DFT-r2SCAN predicts that CaGe2PtSi in I4mm has a ρ × λ (worst axis) of 17.2 ×10⁻¹⁶ Ω m².